compound	space group	theory	result
intermetallic ZrAu4Al2	Pnma, no. 62	r²SCAN	states at the Fermi level 0.36 per eV per atom
Y3SnN2	P63/mmc	r²SCAN	field gradient Vzz (Sn) -35.2 ×10²¹ V/m²; field gradient's asymmetry (Sn) 0.00; field gradient Vzz (N) 0.35 ×10²¹ V/m²; field gradient's asymmetry (N) 0.00; quadrupole coupling size (N) 0.171 MHz; highest NQR line (N) 0.128 MHz
Cs2CeSe2Cl2	I4/mmm	r2SCAN+rVV10	formation energy -2.06 eV/atom
PbZnCoF6	P-31c	r2SCAN+U shifted to the HSE06 gap	refractive index at long wavelengths 1.61; electronic permittivity 2.60; refractive index at 589 nm 1.63; birefringence at long wavelengths 0.001; birefringence at 589 nm 0.000; Abbe number 45
Sr2TmRuO6	P21/c	r²SCAN	mean Bader basin volume (Sr) 16.3 Å³; mean Bader basin volume (Tm) 11.7 Å³; mean Bader basin volume (Ru) 9.7 Å³; mean Bader basin volume (O) 13.3 Å³
lanthanum titanium vanadium oxide La2TiVO6	P21/c, no. 14	r2SCAN+U	hole mass (along b) 3.7 m_e; hole mass (along a) 4.8 m_e; hole mass (normal to the ab plane) 38 m_e
cerium plutonium bromide CePu3Br8	C2/m, no. 12	r2SCAN+rVV10	net magnetic moment 0.00 μB/atom
Sr3SiP4	Pnma	r²SCAN	bulk over shear modulus 1.54; longitudinal sound speed 5.08 km/s; transverse sound speed 3.00 km/s; mean sound speed 3.32 km/s; Debye temperature 340 K; minimum lattice thermal conductivity 0.73 W/(m K)
Br8OOs2	C2/m, no. 12	HSE	calculated band gap 1.05 eV
intermetallic Mg3Ni2Sn2	R-3m, no. 166	r²SCAN	mean Bader charge (Mg) 1.53 e; mean Bader charge (Ni) -1.44 e; mean Bader charge (Sn) -0.85 e
cesium scandium indium chloride CsScInCl6	P312, no. 149	r2SCAN+rVV10	hole mass (in the ab plane) 8.3 m_e
potassium sodium neptunium bromide K2NaNpBr6	P21/c, no. 14	r2SCAN+rVV10	magnetisation 0.14 T
barium indium germanide Ba8In2Ge	C2/m, no. 12	r²SCAN	states at the Fermi level per eV per atom of its element (Ba 5d) 0.32; states at the Fermi level per eV per atom of its element (In 5s) 0.018; states at the Fermi level per eV per atom of its element (In 5p) 0.34; states at the Fermi level per eV per atom of its element (Ge 4s) 0.014; states at the Fermi level per eV per atom of its element (Ge 4p) 0.17
titanium selenide Ti2Se	C2/m, no. 12	r²SCAN	mean Bader charge (Ti) 0.66 e; mean Bader charge (Se) -1.31 e
RbGd2Ag3Te5	Cmcm	r2SCAN+rVV10	distance to the next valence band of its spin 0.00 eV
NiPS3	C2/m, no. 12	r2SCAN+rVV10 shifted to the HSE06 gap	refractive index at 589 nm (perpendicular to the ab plane) 2.44; refractive index at 589 nm (along b) 3.04; refractive index at 589 nm (along a) 3.07